DFT results

bare TiN(100), B atom (bonded to 3 F, and to N of the surface) of intact adsorbed BF3, coverage 0.86 per nm²
functional: r2SCAN+rVV10
shortest bond length B-F: 1.38 Å
longest bond length B-F: 1.45 Å
bond length B-N (to the surface): 1.53 Å
height above the adsorbate-free surface's top heavy atom: 1.6 Å

β-Si3N4(0001) (6.0 NH2/nm², 6.0 NH/nm²), B atom (bonded to 3 F, and to N of the surface) of intact adsorbed BF3, adsorbed at an areal density of 0.67/nm²
functional: r2SCAN+rVV10
shortest bond length B-F: 1.38 Å
longest bond length B-F: 1.39 Å
bond length B-N (to the surface): 1.62 Å
height above the adsorbate-free surface's top heavy atom: 1.5 Å